Simulation summary

Calculations on francium palladium fluoride (FrPdF<sub>5</sub>) (space group No. 74) with r2SCAN yield a mean Bader basin volume (Fr) of 37.2 Å³, a mean Bader basin volume (Pd) of 10.7 Å³ and a mean Bader basin volume (F) of 15.8 Å³. Calculations on Mg<sub>8</sub>RhAu<sub>2</sub> intermetallic (space group No. 12) with r2SCAN yield a mean Bader basin volume (Mg) of 7.3 Å³, a mean Bader basin volume (Rh) of 55.4 Å³ and a mean Bader basin volume (Au) of 47.4 Å³. With r2SCAN, we obtain for La<sub>3</sub>ZnGa intermetallic (space group No. 63) a mean Bader basin volume (La) of 28.7 Å³, a mean Bader basin volume (Zn) of 27.3 Å³ and a mean Bader basin volume (Ga) of 31.0 Å³. With r2SCAN, we obtain for yttrium gold silicide (Y<sub>2</sub>AuSi<sub>3</sub>) (space group No. 69) a mean Bader basin volume (Y) of 15.7 Å³, a mean Bader basin volume (Au) of 27.5 Å³ and a mean Bader basin volume (Si) of 20.0 Å³.